CoCu11 (C2/m, #12), +3% biaxial strain parallel to (010) / r2SCAN / longest Co–neighbour distance in the first coordination sphere: 2.612 angstrom / strain component in the direction normal to (010): -2.182 %
FeCo3Pt (P21/m), +1.5% biaxial strain in the (001) plane / PBEsol / longest Co–neighbour distance in the first coordination sphere: 2.787 angstrom / strain component in the direction normal to (001): -1.603 %
V5Co (Cmmm), +0.75% biaxial strain in the (001) plane / r2SCAN / longest Co–neighbour distance in the first coordination sphere: 2.538 angstrom / strain component in the direction normal to (001): -0.949 %
cobalt digermanide (CoGe2) (Cmce, #64), +1.5% biaxial strain parallel to (100) / r2SCAN / longest Co–neighbour distance in the first coordination sphere: 2.506 angstrom / strain component in the direction normal to (100): -1.072 %
VRhCoIr (Pmmm), -1.6% biaxial strain in the (001) plane / r2SCAN / longest Co–neighbour distance in the first coordination sphere: 2.651 angstrom / strain component in the direction normal to (001): 1.323 %
Ti3Co2Si3 (Cmcm, #63), ε_[010] = -1.2%, uniaxial / r2SCAN / longest Co–neighbour distance in the first coordination sphere: 2.336 angstrom / mean lateral strain ε_lat: 0.354 %
CoPt6Fe5 (Cmmm), at 2.5 GPa / PBEsol / longest Co–neighbour distance in the first coordination sphere: 2.645 angstrom / volume change: -0.986 %
CuCo5 (Cmmm), +1.5% biaxial strain in the (100) plane / r2SCAN / longest Co–neighbour distance in the first coordination sphere: 2.552 angstrom / strain component in the direction normal to (100): -1.770 %
Ti3Co3RuAl (C222_1, #20) / PBEsol / longest Co–neighbour distance in the first coordination sphere: 3.005 angstrom
Ta2WCo5 (Pmmm, #47) / r2SCAN / longest Co–neighbour distance in the first coordination sphere: 2.726 angstrom
Co2Pd3Fe (Pmm2, #25), ε_[001] = -1.5%, uniaxial / PBEsol / longest Co–neighbour distance in the first coordination sphere: 2.825 angstrom
Fe8Co3Pt2Ni3 (Amm2, #38), -0.8% biaxial strain parallel to (100) / PBEsol / longest Co–neighbour distance in the first coordination sphere: 2.608 angstrom / strain component in the direction normal to (100): 0.732 %
Mn2FeCo (Amm2, #38) / r2SCAN / longest Co–neighbour distance in the first coordination sphere: 2.508 angstrom
Mn3Fe2Co2 (Fmmm) / r2SCAN / longest Co–neighbour distance in the first coordination sphere: 2.981 angstrom
CoNiAl2 (Pmma) / r2SCAN / longest Co–neighbour distance in the first coordination sphere: 2.461 angstrom
CoNiAgSb4 (C2/m, #12), +1% biaxial strain parallel to (010) / r2SCAN / longest Co–neighbour distance in the first coordination sphere: 2.851 angstrom
Ti2Mo5Co (Pmmm, #47), ε_[100] = +1%, uniaxial / PBEsol / longest Co–neighbour distance in the first coordination sphere: 3.143 angstrom / mean lateral strain ε_lat: -0.297 %
MoIr2Co (Cmcm, #63), -0.75% biaxial strain parallel to (001) / r2SCAN / longest Co–neighbour distance in the first coordination sphere: 2.686 angstrom / strain component in the direction normal to (001): 0.518 %
Mn3Fe4Co (P2/m), at 20 GPa / PBEsol / longest Co–neighbour distance in the first coordination sphere: 2.372 angstrom / volume change: -7.306 %
Ca2Co2N3 (C2/m, #12), external pressure of 15 GPa / PBEsol / longest Co–neighbour distance in the first coordination sphere: 1.926 angstrom / volume change: -9.121 %
Mn5Co6Ge (Immm), -2% uniaxial strain along [001] / PBEsol / longest Co–neighbour distance in the first coordination sphere: 2.458 angstrom / mean lateral strain ε_lat: 0.573 %
IrCo3 (Imm2), +0.8% biaxial strain in the (001) plane / PBEsol / longest Co–neighbour distance in the first coordination sphere: 2.593 angstrom / strain component in the direction normal to (001): -0.562 %
CsCoS2 (Immm, #71), -2.25% biaxial strain parallel to (100) / r2SCAN / longest Co–neighbour distance in the first coordination sphere: 2.219 angstrom / strain component in the direction normal to (100): 1.142 %
CoNi5 (P2/m), +0.5% biaxial strain in the (100) plane / PBEsol / longest Co–neighbour distance in the first coordination sphere: 2.455 angstrom / strain component in the direction normal to (100): -0.372 %